DFT results

## CsGd2Ag3Se5 (Cmcm), temperature: 300 K
r²SCAN+rVV10 results
a-axis phonon thermal conductivity κph: 1.3 W/(m K)
lattice thermal conductivity along the b axis: 0.72 W/(m K)
lattice thermal conductivity along the c axis: 0.94 W/(m K)

## YAgO2 (P6_3/mmc), temperature: 300 K
r²SCAN results
phonon thermal conductivity (κph): 19 W/(m K)
κL (isotopically pure): 19 W/(m K)
lattice thermal conductivity of a polycrystal with 100 nm grains: 10 W/(m K)
lattice heat diffusivity: 9.2 mm²/s
CV/V: 2.09 MJ/(m³ K)
heat-capacity-weighted anharmonic linewidth (% of frequency): 1.5

## CaSiTeO6 (P312), temperature: 600 K
r²SCAN results
a-axis phonon thermal conductivity κph: 7.9 W/(m K)
lattice thermal conductivity along the b axis: 7.9 W/(m K)
lattice thermal conductivity along the c axis: 3.0 W/(m K)

## NaHoP2O7 (P2_1/c), temperature: 300 K
r²SCAN results
a-axis phonon thermal conductivity κph: 1.1 W/(m K)
lattice thermal conductivity along the b axis: 1.2 W/(m K)
lattice thermal conductivity along the c axis: 1.4 W/(m K)